monoclinic Ca₂CrSbO₆ (C2/m, monoclinic) by PBEsol => formation energy -2.33 eV/atom
tetragonal Ag₁₂CuIn₃ (P4/mmm, tetragonal), under uniaxial strain of +2.4% in the [110] direction by PBEsol => density of states within about 0.4 eV of the Fermi level 0.279 states/eV per atom, uniaxial stress, positive in tension 1.847 GPa
trigonal TiSi₃VC₅ (P3m1, trigonal) by LAK (remark: doubtful: it includes the strain energy of another functional's geometry) => formation energy -0.16 eV/atom
KLiCdSe2 (C2/m) by LMBJ => hole mass (harmonic mean over directions) 0.955 m_e
orthorhombic Ti₆TeS (Amm2, orthorhombic), 67% unlike-species pairs, Amm2 ordering by r2SCAN => density 5.528 g/cm³, mean distance to the nearest neighbour 2.572 Å, lattice constant a 8.043 Å, lattice constant b 10.36 Å, lattice constant c 9.666 Å
cubic Ba₄Pd (Pm3̄m, cubic) by PBEsol (remark: without LO-TO splitting) => highest zone-center phonon frequency 98 cm-1
D03 triiron silicide, under uniaxial strain of -2.4% in the [001] direction by PBEsol+DMFT => largest lasting moment of a d shell in the paramagnet 2.273 μB, largest instantaneous moment of a d shell 2.559 μB
tetragonal perovskite strontium tin oxide, (001) in-plane biaxial strain of -3% by rigid-ion Morse (force field) => energy relative to the unstrained cell 21.89 meV/atom, mean in-plane stress, positive in tension -9.154 GPa
orthorhombic V₃C₂ (Cmcm, orthorhombic) by PBEsol (remark: without LO-TO splitting) => highest zone-center phonon frequency 801 cm-1
Au2HgSiSSe3 (Cm) by PBEsol => volume 23.6 Å³/atom
monoclinic AlBiO₃ (C2/m, monoclinic), (001) in-plane biaxial strain of -1% by r2SCAN+D3(BJ) => hole mass (harmonic mean over directions) 1.497 m_e
trigonal Na₂TiN₂ (P3̄m1, trigonal) by r2SCAN => density 2.702 g/cm³, mean distance to the nearest neighbour 2.190 Å, lattice constant a 3.118 Å, lattice constant c 8.893 Å, mean distance from the Na site to its 3 nearest neighbours 2.334 Å
hexagonal magnesium carbodiimide (P6₃/mmc, hexagonal) by RPA@r2SCAN => formation energy -0.68 eV/atom; vs measured: MgCN2 (R-3m): formation enthalpy = -61 kcal/mol (298 K)
orthorhombic RuNi₃Ge₂Si₂ (Amm2, orthorhombic), under uniaxial strain of -1% in the [010] direction by SG4 => computed band gap 0.00 eV
tetragonal Fe₃Al₄ (I4/mmm, tetragonal) by SOGGA => volume 12.3 Å³/atom
tetragonal Ta₅Nb₃ (P4/mmm, tetragonal), (001) in-plane biaxial strain of -0.75% by SOGGA => density of states within about 0.2 eV of the Fermi level 1.392 states/eV per atom, mean in-plane stress, positive in tension -1.880 GPa